HISS run on Ru2BiPb3 [C2/m] finished: DOS within ~0.4 eV of E_F = 0.321 states/eV per atom
DFT-HSE06 run on BaAu2Sn [R-3m], Cd substituting for Au, 1 in 16 finished: ΔE_sub = 0.41 eV
DFT (LDA) run on CuPbF6 [R-3], (11-20) surface, 10.8 Å film (remark: doubtful: a missing or small moment may come from starting with too little spin, or none) finished: DOS within ~0.2 eV of E_F = 0.586 states/eV per atom, largest atomic spin magnetic moment = 0.000 μ_B
DFT-PBEsol run on ScRhSi3 [Cmmm], (100) facet, film thickness 3.9 Å finished: γ_surf = 1.60 J/m²
optPBE-vdW run on TaW2Mo8 [C2/m] finished: DOS within ~0.4 eV of E_F = 0.573 states/eV per atom
MS-B86bl run on AuIn8 [I4/mmm], (110) facet, film thickness 13.9 Å finished: DOS within ~0.2 eV of E_F = 0.407 states/eV per atom
DFT-HSE06 run on CaY2As2 [P4/mbm], (101) facet, film thickness 10.5 Å finished: IP = 3.16 eV
MACE-MPA-0 (machine-learned potential) run on Al5P4Sb [Cm], neutral Al vacancy (site 3 of 5), 50-atom cell, from the pure elements finished: defect formation energy = 2.77 eV
rVV10 run on WMoVSe6 [Cm], freestanding sheet, 1-layer slab finished: electron affinity = 5.23 eV
SevenNet-0 (machine-learned potential) run on Ru2NiCu [P4/mmm], Mn_Cu defect, 1-in-9 replacement finished: ΔE_sub = -0.17 eV
PET-OMat-S (machine-learned potential) run on MgRuGa2 [P21/c] finished: B_0 = 93 GPa
DFT-r2SCAN run on Ba2YAuO6 [Fm-3m], neutral Y-on-Au antisite, 40-atom cell finished: theoretical energy gap between occupied and unoccupied states = 0.000 eV
DFT-r2SCAN run on Co4CuSe8 [F-43m] finished: atomic volume = 18.5 Å3/atom
DFT-r2SCAN run on Na4MoN2O2 [P-1], V_Mo^× defect, pure-element reservoirs, 36-atom supercell finished: defect formation energy = 6.34 eV
DFT-PBEsol run on CaGaAlS4 [Cmcm], V_S^× defect (4-fold site), pure-element reservoirs, 56-atom supercell finished: defect formation energy = 3.26 eV
PBEsol+SOC run on DyTiGe, (001) film, about 8 Å thick, with Sc for the outermost Dy finished: work function = 3.30 eV
MS-PBEl run on IrCo3Te8 [C2/m] finished: DOS within ~0.4 eV of E_F = 0.473 states/eV per atom
DFT-r2SCAN run on Pb2SnSSe2 [Imm2] finished: theoretical energy gap = 0.21 eV
DFT-r2SCAN run on Mg3MnO4 [Cmmm], neutral Mg vacancy (site 2 of 2), 32-atom cell, from the pure elements (remark: doubtful) finished: defect formation energy = 4.03 eV
DFT-r2SCAN run on CuIn2AsTe2 [I-4m2], (100) facet, film thickness 8.7 Å finished: IP = 4.41 eV
DFT-HSE06 run on Ba2AuN [R-3m], (11-20) facet, film thickness 6.0 Å finished: γ_surf = 0.47 J/m²
r2SCAN+rVV10 run on Ni7Al [I4/mmm], (100) facet, film thickness 3.5 Å finished: DOS within ~0.2 eV of E_F = 1.028 states/eV per atom, spin polarisation of the electronic states near the Fermi level = -66.18 %, largest atomic spin magnetic moment = 0.837 μ_B
DFT (LDA) run on YAl3N4 [Pm-3m] finished: theoretical energy gap = 1.39 eV
DD-r2SCANH run on H6AlO4I [C2/c] finished: theoretical maximum gap around the Fermi energy = 7.294 eV, theoretical energy gap between occupied and unoccupied states = 7.294 eV
DFT-PBEsol run on Hf3Zr3ZnBi2 [P31m], neutral Zn-on-Zr antisite, 27-atom cell, from the pure elements finished: defect formation energy = 1.95 eV
optB88-vdW run on aluminum diboride [P6/mmm], Ga_B defect, 1-in-48 replacement (remark: doubtful: it includes the strain energy of another functional's geometry) finished: ΔE_sub = 3.35 eV
DFT (LDA) run on TiV5Mn4 [P4/mmm] finished: DOS within ~0.2 eV of E_F = 0.547 states/eV per atom
MACE-MPA-0 (machine-learned potential) run on ordered PbS0.2Se0.4Te0.4 [Imm2] finished: formation enthalpy = -0.49 eV per atom
DFT-r2SCAN run on SrZn3Ga2 [P6/mmm], neutral Zn vacancy, 36-atom cell finished: DOS within ~0.4 eV of E_F = 0.312 states/eV per atom
r2SCAN+rVV10 run on D019 WCo3 [P63/mmc], Sb substituting for Co, 1 in 18 finished: DOS within ~0.4 eV of E_F = 0.650 states/eV per atom, spin polarisation of the electronic states near the Fermi level = 12.55 %, net spin magnetisation per cell = 9.852 μ_B, largest atomic spin magnetic moment = 1.075 μ_B
vdW-DF-cx run on Ti4AuC2As [P-6m2], Ag_Au defect, 1-in-4 replacement (remark: doubtful: it includes the strain energy of another functional's geometry) finished: ΔE_sub = 0.76 eV
AM05 run on trirutile zinc tantalate, (001) facet, film thickness 18.3 Å finished: γ_surf = 1.99 J/m²